Computed values

[HSE06] GaAl5N5Sb (P3m1): calculated VBM–CBM gap = 0.00 eV
[r2SCAN] CaIn2SiO6 (Cc), under an applied pressure of 4 GPa: unit-cell parameter a = 10.68 Å, b = 8.968 Å, cell parameter along the c axis = 5.528 Å, D_calc = 5.197 g/cm3, average nearest-neighbor distance = 1.889 Å, minimum first-shell coordination distance d_min of O = 1.611 Å
[HISS] intermetallic HgSnBi2 (Fm-3m): calculated VBM–CBM gap = 0.00 eV
[PBEsol] intermetallic VGa2 (P6_222): average volume per atom = 14.6 A^3/atom
[SevenNet-l3i5 (machine-learned potential)] NaIn2Br3 (C2/m), C2 order with 50% unlike pairs: transverse elastic wave velocity in the polycrystal = 1.183 km/s, Debye temperature (elastic) = 120.6 K
[r2SCAN+D3(BJ)] SnPt3S4Se4 (P3m1), at 1 GPa: unit-cell parameter a = 3.660 Å, cell parameter along the c axis = 21.08 Å, D_calc = 7.797 g/cm3, average nearest-neighbor distance = 2.492 Å, minimum first-shell coordination distance d_min of S = 2.409 Å, longest S–X distance (X = first-shell neighbor) = 2.570 Å
[PET-MAD-S 1.6 (machine-learned potential)] Sc3InGa2Al4As10 (C2): wavenumber of the lowest-lying optical phonon at the Brillouin zone centre (negative if imaginary) = 30.94 1/cm
[r2SCAN+D3(BJ)] beta-acetonitrile (C2H3N) (Cmc2_1): calculated VBM–CBM gap = 6.84 eV